Computed values

At the HSE06 level, a neutral Rh antisite on the Ga site (Rh_Ga) in Sc-Rh-Pd-Ga compound Sc3Rh2PdGa3 (No. 157) (relative to the pure elements, supercell of 27 atoms) (remark: doubtful: it includes the strain energy of another functional's geometry) shows a defect formation energy of 0.32 eV. At the LDA level, a neutral Ag vacancy (site 3 of 3) in PtAg5 (P4/mmm) (24-atom cell, Pt-rich) (remark: doubtful: it includes the strain energy of another functional's geometry) shows a defect formation energy of 1.83 eV. At the TM level, a neutral O interstitial in HfZr2C2N (P3m1) (24-atom cell, from the pure elements) (remark: doubtful: it includes the strain energy of another functional's geometry) shows a defect formation energy of -0.24 eV. According to PBEsol, a neutral Si vacancy (V_Si) (next to 6 Ti) in Ti5MoC4Si2 (No. 156) (relative to the pure elements, supercell of 48 atoms) has a defect formation energy of 2.57 eV. According to r2SCAN, a neutral Pt antisite on the Ta site (Pt_Ta) in Ta-Mn-Pt compound TaMnPt2 (No. 123) (relative to the pure elements, supercell of 32 atoms) has a defect formation energy of 0.06 eV. At the SG4 level, a neutral Sn vacancy (V_Sn) (site 2 of 2) in Pd-Ag-Cu-Sn compound PdAgCu4Sn2 (No. 6) (relative to the pure elements, supercell of 32 atoms) (remark: doubtful: it includes the strain energy of another functional's geometry) shows a defect formation energy of 2.43 eV. According to r2SCAN, a neutral Ni vacancy (V_Ni) in CaNi3O4 (calcium nickel oxide) (No. 223) (relative to the pure elements, supercell of 32 atoms) has a defect formation energy of 1.58 eV. At the HSE06 level, a neutral Si vacancy (next to 3 Rh, 1 Si and 5 Y) in Y2RhSi2 (C2/m) (30-atom cell, from the pure elements) (remark: doubtful: it includes the strain energy of another functional's geometry) shows a defect formation energy of 2.45 eV. According to AM05, a neutral Nb vacancy (V_Nb) in Nb-Cr-Ga compound NbCr4Ga (No. 216) (relative to the pure elements, supercell of 24 atoms) (remark: doubtful: it includes the strain energy of another functional's geometry) has a defect formation energy of 5.21 eV. According to PBEsol, a neutral Pd vacancy (V_Pd) in Zr-Pd compound ZrPd2 (No. 139) (Pd-rich environment, 27 atoms per supercell) has a defect formation energy of 2.08 eV. According to r2SCAN, a neutral Mg vacancy (V_Mg) in Mg-Pt-Ga compound MgPt2Ga (No. 194) (relative to the pure elements, supercell of 32 atoms) (remark: doubtful) has a defect formation energy of 3.08 eV. According to PET-MAD-S 1.6 (machine-learned potential), a neutral Hg vacancy (V_Hg) (site 1 of 2) in Hg2Zn5Te7 (mercury zinc telluride) (No. 160) (relative to the pure elements, supercell of 42 atoms) has a defect formation energy of 1.24 eV. According to PBEsol, neutral interstitial H (H_i) in Mg-Ag-Sn compound Mg5AgSn4 (No. 123) (relative to the pure elements, supercell of 40 atoms) has a defect formation energy of 0.56 eV. At the LDA level, a neutral Rh self-interstitial (Rh_i) in Sr-Rh-Ga compound SrRhGa6 (No. 123) (relative to the pure elements, supercell of 32 atoms) (remark: doubtful: it includes the strain energy of another functional's geometry) shows a defect formation energy of -0.67 eV. At the MACE-MPA-0 (machine-learned potential) level, a neutral O interstitial in Y3Zn4Ga4 (C2/m) (33-atom cell, from the pure elements) shows a defect formation energy of -3.77 eV. At the PBEsol level, a neutral S vacancy (V_S) (site 2 of 2) in ordered ZnS0.75Te0.25 (No. 115) (relative to the pure elements, supercell of 32 atoms) shows a defect formation energy of 3.78 eV.